DFT results

rhombohedral InCu₃Sc₄ [R3̄m] | r²SCAN | plasma frequency: 4.47 eV | rms Fermi velocity: 4.44 ×10⁵ m/s | resistivity times mean free path: 11.3 ×10⁻¹⁶ Ω m² | lowest plasma frequency: 4.44 eV | highest plasma frequency: 4.49 eV | resistivity times mean free path along best axis: 11.2 ×10⁻¹⁶ Ω m²
orthorhombic Mo₃VP₂ [Immm] | r²SCAN | plasma frequency: 4.24 eV | rms Fermi velocity: 4.39 ×10⁵ m/s | resistivity times mean free path: 12.6 ×10⁻¹⁶ Ω m² | lowest plasma frequency: 4.03 eV | highest plasma frequency: 4.55 eV | resistivity times mean free path along best axis: 11.1 ×10⁻¹⁶ Ω m²
orthorhombic Sn₅Ir₃La₂ [Cmc2₁] | r²SCAN | plasma frequency: 2.88 eV | rms Fermi velocity: 3.60 ×10⁵ m/s | resistivity times mean free path: 23.6 ×10⁻¹⁶ Ω m² | lowest plasma frequency: 1.70 eV | highest plasma frequency: 4.23 eV | resistivity times mean free path along best axis: 11.9 ×10⁻¹⁶ Ω m²
orthorhombic Zn₃TiHf [Cmcm] | r²SCAN | plasma frequency: 3.46 eV | rms Fermi velocity: 3.43 ×10⁵ m/s | resistivity times mean free path: 15.1 ×10⁻¹⁶ Ω m² | lowest plasma frequency: 2.15 eV | highest plasma frequency: 4.44 eV | resistivity times mean free path along best axis: 9.75 ×10⁻¹⁶ Ω m²
tetragonal Rh₂LaSb₂ [P4/nmm] | r²SCAN | plasma frequency: 3.50 eV | rms Fermi velocity: 4.18 ×10⁵ m/s | resistivity times mean free path: 18.2 ×10⁻¹⁶ Ω m² | lowest plasma frequency: 2.26 eV | highest plasma frequency: 3.97 eV | resistivity times mean free path along best axis: 14.4 ×10⁻¹⁶ Ω m²
monoclinic ordered YHf₀.₅Zr₀.₅P₂ [P2/m] | r²SCAN | plasma frequency: 4.93 eV | rms Fermi velocity: 7.16 ×10⁵ m/s | resistivity times mean free path: 15.3 ×10⁻¹⁶ Ω m² | lowest plasma frequency: 4.78 eV | highest plasma frequency: 5.07 eV | resistivity times mean free path along best axis: 14.6 ×10⁻¹⁶ Ω m²
monoclinic InPt₂Ge₂ [C2/m] | r²SCAN | plasma frequency: 4.85 eV | rms Fermi velocity: 8.57 ×10⁵ m/s | resistivity times mean free path: 18.5 ×10⁻¹⁶ Ω m² | lowest plasma frequency: 4.45 eV | highest plasma frequency: 5.17 eV | resistivity times mean free path along best axis: 16.3 ×10⁻¹⁶ Ω m²
InIrO4 [P21/c] | r²SCAN | plasma frequency: 1.14 eV | rms Fermi velocity: 1.92 ×10⁵ m/s | resistivity times mean free path: 78.2 ×10⁻¹⁶ Ω m² | lowest plasma frequency: 0.75 eV | highest plasma frequency: 1.45 eV | resistivity times mean free path along best axis: 53.9 ×10⁻¹⁶ Ω m²